Simulation summary

Formula, Symmetry, experiment, Method, Result
HgZn2S3, Cc, -, Boltzmann equation in r²SCAN, "off-diagonal share of the lattice thermal conductivity at 300 K from r2SCAN Boltzmann transport 6.35 %; ratio of maximum to minimum directional lattice thermal conductivity at 300 K from the Boltzmann transport equation with the r2SCAN functional 1.49; minimum over directions of the lattice thermal conductivity κl at 300 K from r2SCAN Boltzmann transport 1.67 W/m-K; average phonon broadening relative to mode frequency at 300 K from the BTE with the r2SCAN functional 2.13 %; average κL (r2SCAN, 300 K) 2.11 W/m-K"
calcio-olivine (Ca2SiO4), -, -, Boltzmann equation in r²SCAN, off-diagonal share of the lattice thermal conductivity at 300 K from r2SCAN Boltzmann transport 5.72 %; ratio of maximum to minimum directional lattice thermal conductivity at 300 K from the Boltzmann transport equation with the r2SCAN functional 1.69; r2SCAN phonon thermal conductivity κph in the direction of poorest heat conduction at 300 K 5.28 W/m-K; average phonon broadening relative to mode frequency at 300 K from the BTE with the r2SCAN functional 1.45 %; average lattice thermal conductivity at 300 K from the Boltzmann transport equation with r2SCAN 7.44 W/m-K
rhombohedral CdBe3S4 (cadmium beryllium sulfide), R3m, -, Boltzmann equation in r²SCAN, "off-diagonal share of the lattice thermal conductivity at 300 K from r2SCAN Boltzmann transport 1.24 %; ratio of maximum to minimum directional lattice thermal conductivity at 300 K from the Boltzmann transport equation with the r2SCAN functional 2.39; minimum over directions of the lattice thermal conductivity κl at 300 K from r2SCAN Boltzmann transport 8.47 W/m-K; average phonon broadening relative to mode frequency at 300 K from the BTE with the r2SCAN functional 1.10 %; average κL (r2SCAN, 300 K) 16.3 W/m-K"
tetragonal Hg2SnSe4 (mercury tin selenide), I-4, -, Boltzmann equation in r²SCAN+rVV10, off-diagonal share of the lattice thermal conductivity at 300 K from r2SCAN Boltzmann transport 7.41 %; ratio of maximum to minimum directional lattice thermal conductivity at 300 K from the Boltzmann transport equation with the r2SCAN functional 1.40; minimum over directions of the lattice thermal conductivity κl at 300 K from r2SCAN Boltzmann transport 0.77 W/m-K; average phonon broadening relative to mode frequency at 300 K from the BTE with the r2SCAN functional 4.31 %; average lattice thermal conductivity at 300 K from the Boltzmann transport equation with r2SCAN 0.97 W/m-K; mean phonon thermal conductivity κph at 300 K and 20 nm grain size calculated using r2SCAN with van der Waals corrections 0.428 W/m-K
tetragonal In2SnSe (indium tin selenide), I-42d, -, Boltzmann equation in r²SCAN+rVV10, off-diagonal share of the lattice thermal conductivity at 300 K from r2SCAN Boltzmann transport 2.80 %; average phonon broadening relative to mode frequency at 300 K from the BTE with the r2SCAN functional 2.10 %
orthorhombic perovskite CaTiO3, -, "thermal conductivity = 0.0473 W/(cm K), or 4.73 W/(m K) (317.8 K)", Boltzmann equation in r²SCAN, off-diagonal share of the lattice thermal conductivity at 300 K from r2SCAN Boltzmann transport 41.12 %; lattice thermal conductivity anisotropy κ_max/κ_min at 300 K (r2SCAN) 1.12; r2SCAN phonon thermal conductivity κph in the direction of poorest heat conduction at 300 K 3.03 W/m-K; mode-averaged phonon linewidth normalized by frequency at 300 K with the r2SCAN meta-GGA 6.3 %; average lattice thermal conductivity at 300 K from the Boltzmann transport equation with r2SCAN 3.19 W/m-K
scheelite-type YVO4, I41/a, "YVO4 (I41/amd): thermal conductivity = 9.5 W/(m K) (single crystal, along c, undoped, approximate literature average)", Boltzmann equation in r²SCAN, off-diagonal share of the lattice thermal conductivity at 300 K from r2SCAN Boltzmann transport 5.35 %; ratio of maximum to minimum directional lattice thermal conductivity at 300 K from the Boltzmann transport equation with the r2SCAN functional 1.24; minimum over directions of the lattice thermal conductivity κl at 300 K from r2SCAN Boltzmann transport 6.43 W/m-K; average phonon broadening relative to mode frequency at 300 K from the BTE with the r2SCAN functional 1.56 %; average lattice thermal conductivity at 300 K from the Boltzmann transport equation with r2SCAN 7.48 W/m-K; average lattice thermal conductivity at 300 K for a grain size of 20 nm (r2SCAN) 3.75 W/m-K
trigonal K2PdC2 (potassium palladium carbide), P-3m1, -, Boltzmann equation in r²SCAN, off-diagonal share of the lattice thermal conductivity at 300 K from r2SCAN Boltzmann transport 3.54 %; ratio of maximum to minimum directional lattice thermal conductivity at 300 K from the Boltzmann transport equation with the r2SCAN functional 7.34; minimum over directions of the lattice thermal conductivity κl at 300 K from r2SCAN Boltzmann transport 2.09 W/m-K; average phonon broadening relative to mode frequency at 300 K from the BTE with the r2SCAN functional 3.31 %; average lattice thermal conductivity at 300 K from the Boltzmann transport equation with r2SCAN 6.49 W/m-K; average lattice thermal conductivity at 300 K for a grain size of 20 nm (r2SCAN) 3.41 W/m-K